Simulation summary

[r2SCAN] AuV (P4/mmm, no. 123), uniaxial [001] strain of -3%: Fermi velocity averaged over the Fermi surface = 3.432 10⁵ m/s